Computed values

r²SCAN+rVV10 with HSE06 band edges run on SiO2(100) [P4_12_12]/tetragonal AlGaAs2(100) [zincblende (110)] heterojunction finished: valence band lineup (SiO2 measured from AlGaAs2) = -3.98 eV, conduction band lineup (SiO2 measured from AlGaAs2) = 1.82 eV
r²SCAN+rVV10 with HSE06 band edges run on fcc Co(111) deposited on hexagonal BN(0001) (remark: this method failed a lab check: a barrier's change between two metals on one substrate) finished: Ec − EF at the interface = 2.37 eV, EF − Ev at the interface = 3.15 eV
r²SCAN+rVV10 with HSE06 band edges run on tetragonal Hf3Ge2(110) deposited on zinc-blende AlSb(110) (remark: this method failed a lab check: a barrier's change between two metals on one substrate) finished: Ec − EF at the interface = 0.882 eV, EF − Ev at the interface = 0.672 eV
r2SCAN run on KTO (KTaO3) (space group R-3) finished: r2SCAN electronic dielectric constant = 3.35; vs observed: KTaO3 (Pm-3m): electronic permittivity = 4.592
r²SCAN+rVV10 run on cubic CaTe(100) deposited on tetragonal KInTe2(211) finished: interface separation energy = 0.343 J/m², smallest cross-interface atomic separation = 2.97 angstrom, interfacial dipole shift = -0.0833 eV
r2SCAN run on a-SiO2/a-HfO2 (oxide layer: 75% Cs + 25% P) (remark: a learned potential made the glass) finished: thickness increment Δt = 3.91 angstrom, energy relative to the crystalline oxide, normalised per cation = -1.89 eV
r2SCAN run on AlIr/a-ZrO2 interface (remark: a learned potential made the glass; this method failed a lab check: effective work function on HfO₂) finished: metal gate effective work function = 4.09 eV
r²SCAN+rVV10 with HSE06 band edges run on Pbam PbZrO3(001) on F-43m AlP(100) finished: valence band lineup (PbZrO3 measured from AlP) = -1.83 eV, conduction band lineup (PbZrO3 measured from AlP) = -0.558 eV
r²SCAN+rVV10 with HSE06 band edges run on I4/mmm Ca2ZnN2(001) on F-43m AlAs(100) finished: valence band lineup (Ca2ZnN2 measured from AlAs) = -0.216 eV, conduction band lineup (Ca2ZnN2 measured from AlAs) = -0.597 eV
r²SCAN with HSE06 band edges run on Sr3Pt/a-SiO2 interface (remark: a learned potential made the glass; doubtful) finished: EF − Ev at the interface = 6.34 eV
r²SCAN+rVV10 run on rhombohedral KLaO2(0001) deposited on rhombohedral RbLaO2(0001) finished: interface separation energy = 1.40 J/m², smallest cross-interface atomic separation = 2.89 angstrom, interfacial dipole shift = -0.0348 eV
r²SCAN+rVV10 with HSE06 band edges run on cubic SrS(100)/L-Mg2NF(001) heterojunction, lattice match 2 finished: valence band lineup (SrS measured from Mg2NF) = -0.557 eV, conduction band lineup (SrS measured from Mg2NF) = -0.814 eV
r²SCAN+rVV10 run on α-Mg3Sb2(0001) deposited on rhombohedral RbHoO2(10-14) finished: interface separation energy = 1.02 J/m², smallest cross-interface atomic separation = 1.96 angstrom, interfacial dipole shift = 2.11 eV
r²SCAN+rVV10 with HSE06 band edges run on hexagonal Ti(0001) deposited on cubic Li3Sb(111) (remark: this method failed a lab check: a barrier's change between two metals on one substrate) finished: Ec − EF at the interface = 0.153 eV, EF − Ev at the interface = 0.875 eV
r²SCAN+rVV10 with HSE06 band edges run on Fm-3m NaBr(100) on P-3m1 CaMg2Sb2(10-11), fit 2 finished: valence band lineup (NaBr measured from CaMg2Sb2) = -3.74 eV, conduction band lineup (NaBr measured from CaMg2Sb2) = 0.420 eV
r²SCAN+rVV10 run on trigonal BeF2(10-10) deposited on trirutile ZnSb2O6(101) finished: interface separation energy = 1.69 J/m², smallest cross-interface atomic separation = 1.56 angstrom, interfacial dipole shift = 0.527 eV
r²SCAN+rVV10 run on cubic ZnS(110) deposited on monoclinic SrNb2O6(010) finished: interface separation energy = 0.547 J/m², smallest cross-interface atomic separation = 2.03 angstrom, interfacial dipole shift = 0.919 eV
r²SCAN+rVV10 run on Os(0001) bonded to LaInO3(001) finished: metal–substrate distance = 1.49 angstrom
HSE06 with spin–orbit coupling run on junction between GaN and AlN, pseudomorphic on AlN(0001) finished: conduction band lineup (AlN measured from GaN) = 1.42 eV, calculated band gap of GaN = 3.32 eV, calculated band gap of AlN = 5.64 eV; vs observed: the interface of AlN with GaN: conduction band offset = 1.45 eV (in size, (0001) face, AlN on GaN(0001), photoemission)
r²SCAN+rVV10 run on hexagonal GaN(10-10) deposited on perovskite YScO3(110) finished: interface separation energy = 1.60 J/m², smallest cross-interface atomic separation = 1.90 angstrom, interfacial dipole shift = 0.599 eV
r²SCAN+rVV10 with HSE06 band edges run on hexagonal BN(0001)/cubic ZnS(110) heterojunction finished: valence band lineup (BN measured from ZnS) = -0.0571 eV, conduction band lineup (BN measured from ZnS) = 2.06 eV
HSE06 run on Ba7SrPb4Ti4O24 (space group Pmm2) finished: calculated band gap with SOC = 1.05 eV
r²SCAN+rVV10 run on cubic RbCaF3(100) deposited on rhombohedral BaSiF6(10-10) finished: interface separation energy = 0.449 J/m², smallest cross-interface atomic separation = 2.22 angstrom, interfacial dipole shift = -1.53 eV
r²SCAN+rVV10 with HSE06 band edges run on cubic Gd2O3(110)/tetragonal CuAlS2(110) heterojunction (remark: 4f levels left out) finished: valence band lineup (Gd2O3 measured from CuAlS2) = -2.62 eV, conduction band lineup (Gd2O3 measured from CuAlS2) = -0.365 eV